{"compound": "Sc6NiRu5", "space_group": "Immm, #71", "method": "r²SCAN", "ρλ figure of merit along the worst transport axis [×10⁻¹⁶ Ω m²]": 11.1}
{"compound": "KNaCoBr4", "space_group": "P2_1/m, #11", "method": "HSE", "max abs(m) in Co atomic spheres [μ_B]": 2.60}